We ran LDA on r2SCAN geometries on the CTB on (111) in cubic Pd (Fm-3m, #225) (2% in-plane biaxial tension (strain)) (remark: not checked against measurements) and found that its fault energy per unit area is 98.4 mJ/m².
When the intrinsic-type stacking fault on the (111) plane of cubic SiC (F-43m, #216) (n-type, carrier concentration 2×10²⁰ cm⁻³) is calculated with r2SCAN (remark: not checked against measurements), the fault energy per unit area is 26.1 mJ/m².
When the intrinsic-type stacking fault on the (111) plane of cubic AlN (F-43m, #216) is calculated with r2SCAN with an RPA correction, the fault energy per unit area is -169 mJ/m².
We ran RPBE on r2SCAN geometries on the deformation-type intrinsic stacking fault (I2) on (0001) in hexagonal Ti (P6_3/mmc, #194) (ε_xx = ε_yy = −2%, with x and y in the plane) (remark: not checked against measurements) and found that its fault energy per unit area is 285 mJ/m².
We ran HSE06 on r2SCAN geometries on the extrinsic stacking fault on (0001) in GaN (P63mc) (remark: not checked against measurements) and found that its fault energy per unit area is 107 mJ/m².
We ran RPBE on r2SCAN geometries on the coherent twin boundary on (111) in Cu3Pd (Pm-3m) (remark: not checked against measurements) and found that its fault energy per unit area is -8.0 mJ/m².
We ran PBEsol on r2SCAN geometries on the APB on (112) in cubic CuZn (Pm-3m, #221) (R = 1/2[11-1]) (remark: the same calculation in r2SCAN missed its lab check) and found that its fault energy per unit area is 120 mJ/m².
We ran r2SCAN on the shifted antiphase boundary on (110) in AlSb (F-43m) (after sliding sideways from the ideal structure) (remark: not checked against measurements) and found that its fault energy per unit area is 528 mJ/m².
We ran PBEsol on r2SCAN geometries on the CTB on (111) in cubic Al (Fm-3m, #225) (3% out-of-plane compression, with work against the resulting constant stress counted in the energy) (remark: not checked against measurements) and found that its fault energy per unit area is 67.8 mJ/m².
When the intrinsic-type stacking fault on the (111) plane of cubic Ir (Fm-3m, #225) (ε_zz = +3% (z ∥ plane normal), enthalpy at the corresponding fixed σ_zz) is calculated with LDA on r2SCAN geometries (remark: not checked against measurements), the fault energy per unit area is 361 mJ/m².
When the CTB on (111) in cubic GaP (F-43m, #216) (rotational twin, p-type, carrier concentration 10×10^20 cm^-3) is calculated with PBEsol on r2SCAN geometries (remark: not checked against measurements), the fault energy per unit area is 15.8 mJ/m².
We ran LDA on r2SCAN geometries on the APB on (100) in tetragonal CuAu (P4/mmm, #123) (R = 1/2[011]) (remark: the same calculation in r2SCAN missed its lab check) and found that its fault energy per unit area is 82.2 mJ/m².
We ran r2SCAN on the stacking fault with (001) as the fault plane in orthorhombic TiGe2 (Fddd, #70) (1/4[110] translation, with b the shortest axis and c the longest) (remark: this method missed its lab check) and found that its fault energy per unit area is 197 mJ/m².
When the deformation-type intrinsic stacking fault (I2) on (0001) in hexagonal ZnO (P6_3mc, #186) (n-type, carrier concentration 2×10²⁰ cm⁻³) is calculated with LDA on r2SCAN geometries (remark: not checked against measurements), the fault energy per unit area is 49.0 mJ/m².
When the CTB on (111) in cubic InSb (F-43m, #216) (rotation-type twin, normal tensile strain ε_⊥ = 3%, enthalpy at the fixed stress of that strain) is calculated with r2SCAN (remark: not checked against measurements), the fault energy per unit area is 13.8 mJ/m².
We ran r2SCAN on the I1-type BSF on (0001) in hexagonal Hf (P6_3/mmc, #194) (3% out-of-plane compression, with work against the resulting constant stress counted in the energy) (remark: not checked against measurements) and found that its fault energy per unit area is 237 mJ/m².